DFT results

According to evGW0@r²SCAN, Ti2Ni2InSb [I-42d] has a calculated band gap of 0.86 eV.
According to LDA, monoclinic TiCuGa2 [C2/m, monoclinic] has a calculated band gap of 0.00 eV.